First-principles data

According to LAK on r2SCAN geometries, a Ga atom (bonded to 5 O at 1.83 to 2.15 Å) in amorphous InGaZnO₄ cooled from the melt at 3 K/ps (defect-free, melt-quenched sample 1) (remark: such values missed their lab check; a learned potential made the glass) has a ⁷¹Ga NMR quadrupolar coupling parameter C_Q of 9.5 MHz.